{"formula": "pristine Cu(111) against a methylated amorphous SiO₂ model of SiOCH bearing 2.8 Si-CH₃ and 1.4 OH groups per nm²", "case": "initial uptake of bis(N,N'-diisopropylacetamidinato)manganese with no inhibitor, precursor partial pressure 10 Pa", "xc": "transition-state theory on rev-vdW-DF2//r2SCAN+rVV10 (no better than guessing on published processes)", "remark": "this method missed its lab check on sticking probabilities; first steps on ideal surfaces, not a film's selectivity; one patch of a glass that a learned potential made; the limits are for a further step that takes 1 s or no time; the slab may have a lower form; this approach missed its lab check on selectivity; uptake on Cu(111) may be too high; uptake on SiOCH may be too high", "lower limit of log10 of the uptake rate on Cu(111) over that on SiOCH (350 °C)": -1.6, "upper limit of log10 of the uptake rate on Cu(111) over that on SiOCH (350 °C)": 0.0}